DFT results

When a thin film exposing the (110) face of BaVS₃ (around 11 angstroms thick, outermost sulfur swapped out for oxygen) is calculated with r2SCAN meta-GGA, the net magnetic moment is 0.20 μB/atom.

We ran DFT-LDA on Cu₄Pd₂Co₈NiPt [I4/mmm] and found that its net magnetic moment is 0.91 μB/atom.